At the r2SCAN level, Ba2ScNpO6 (C2/m, No. 12) shows a d_NN(Sc–O) of 2.12 Å, a d_NN(Np–O) of 2.13 Å and a d_NN(Ba–O) of 2.80 Å.

According to r2SCAN, LaPd2AsP (P4/nmm) has a d_NN(Pd–P) of 2.38 Å, a d_NN(Pd–As) of 2.53 Å and a d_NN(La–Pd) of 3.24 Å.

At the r2SCAN level, Pb2CoPaS5 (Cmc2_1, No. 36) shows a d_NN(Co–S) of 2.31 Å, a d_NN(Pa–S) of 2.61 Å and a d_NN(Pb–S) of 2.79 Å.

According to r2SCAN, Mg2NbIr3 (Cmmm, No. 65) has a d_NN(Nb–Ir) of 2.64 Å and a d_NN(Mg–Ir) of 2.70 Å.

According to r2SCAN+rVV10, K2MnPo2 (Ibam, No. 72) has a d_NN(Mn–Po) of 2.82 Å and a d_NN(K–Po) of 3.58 Å.

According to r2SCAN, NaLi4Ag3F12 (Im-3, No. 204) has a d_NN(Li–F) of 1.99 Å, a d_NN(Ag–F) of 2.04 Å and a d_NN(Na–F) of 2.68 Å.

According to r2SCAN, CaScZrPt2 (I-4m2, No. 119) has a distance between nearest platinum atoms of 2.60 Å, a d_NN(Sc–Pt) of 2.70 Å, a d_NN(Zr–Pt) of 2.70 Å and a d_NN(Ca–Pt) of 3.47 Å.

According to r2SCAN+U, Cu2MnAsO6 (P1) has a d_NN(As–O) of 1.79 Å, a d_NN(Cu–O) of 1.93 Å and a d_NN(Mn–O) of 2.00 Å.